Computed values

compound  space group  case  method  remark  result
trigonal HfV3Ga2N2  P3m1, #156  -  DFT (r2SCAN)  -  electronic density of states near the Fermi level (within about 0.4 eV) 0.652 states/eV per atom
triclinic Cs2Rb2K4PdPt3Te8  P1, #1  -  DFT-PBEsol  -  mh* (harmonic average over directions) 0.762 m0; enthalpy of mixing ΔH_mix from the C2 end members CsRbK2Pt2Te4 and CsRbK2Pd2Te4 0.753 meV per atom
Zr3S2Se4  -  Bi substituting for Se (site 1 of 2) in a sheet, 1 in 12  DFT (r2SCAN)  -  a 3.763 Å; lattice constant b 19.58 Å; height difference Δz between the highest and lowest atoms 3.659 Å; average distance from the dopant site to its 3 nearest neighbors 3.073 Å; relative variation of the area per atom -0.448 %
orthorhombic MgZn2S2Te (1 0 0)  Imm2, #44  10.0 Å film  MS0  doubtful: it includes the strain energy of another functional's geometry  surface energy γ 0.33 J/m2
Sn2S3Se  Cm  -  MACE-MPA-0+D3(BJ) (machine-learned potential)  -  atomic volume 23.0 A^3/atom
Hf2ZrSnS8  C2/m  sheet, 3 layers  rVV10  -  ionisation energy 6.58 eV
trigonal FeCo3Ni2 (11-20)  P3m1, #156  4.9 Å film  PBEsol+DMFT  -  calculated band-gap energy 0.00 eV
MoCo5  P-62m  (10-10) surface, 3.8 Å film  MACE-MPA-0 (machine-learned potential)  -  surface energy γ 2.71 J/m2